| Crystal | Space group | Theory | Crystallographic density D_x [g/cm³] | E_hull (compound itself excluded from the hull) [meV/atom] | Atomisation energy per atom [eV/atom] |
|---|---|---|---|---|---|
| PbICl3 | C2/m | r²SCAN+rVV10 | 4.64 | 47 | 2.63 |